First-principles data

| Crystal | Case | Theory | Remark | Segregation energy at the most stable site, relative to a substitutional site in bulk WSi$_{2}$ (negative = favorable segregation) [eV] |
|---|---|---|---|---|
| Ru substituting for W at the coincidence interface of tetragonal WSi2(110) with N-terminated TiN(111) | one solute atom per 0.71 nm², matched at 4:9 surface cells, rotated by 0.2°, TiN strained by 1.2% and 0.4% | RPBE | not checked against measurements; an idealized interface, with no sites tried inside the TiN | -1.33 |